Formula; Space group; Case; Functional; Theoretical energy gap [eV]
Bi1.875As0.125S3; Pnma; random alloy; HSE06 hybrid DFT; 1.99
(BixIr1−x)2Te3 (x = 0.75); #166; disordered solid solution; HSE06 hybrid DFT; 0.69